DFT results

CH<sub>3</sub> adsorbed on the Si-terminated NbSi<sub>2</sub>(10-12) surface pre-covered by 6.5 Br nm⁻², lateral cell area: 1.53 nm² | rev-vdW-DF2 (remark: the surface itself rearranges) | net atoms-in-molecules (AIM) charge of the adsorbate -0.61 e | work function shift upon adsorption 0.07 eV | highest harmonic vibrational frequency of the adsorbate 3064 cm^-1
breakdown of Hf(NH<sub>2</sub>)I<sub>4</sub> already adsorbed on Hf/N-terminated HfN(100) into HfI<sub>4</sub>* and NH<sub>2</sub>* | rev-vdW-DF2 | hafnium-nitrogen distance in the activated complex (bond being broken) 2.95 Å | imaginary frequency of the transition state (magnitude, rigid slab) 177 cm^-1 | q<sub>ads</sub>(TS), net Bader charge -1.29 e | zero-point energy contribution to the forward activation barrier -0.01 eV